[DFT-HSE06] a Ga vacancy with added 2 H near the interface of amorphous Al2O3 on amorphous InGaZnO4, 2.2 Å into the amorphous InGaZnO4 from interface 1 (remark: one site in one model; this method missed its lab check): isotropic 17O hyperfine parameter at the most spin-polarized atom in charge state 0 = -74.2 MHz
[DFT-HSE06] interstitial oxygen near the interface between amorphous HfO2 and the underlying amorphous In3GaZn2O8, 0.5 Å into the amorphous In3GaZn2O8 layer from interface #2, charge-0 geometry bonded to 1 Hf + 1 O + 2 Zn, charge--2 geometry bonded to 2 Hf + 1 Zn (remark: one site in one model; the defect moves or rebonds away from this site; this method missed its lab check): isotropic 17O hyperfine parameter at the most spin-polarized atom in charge state -1 = -38.8 MHz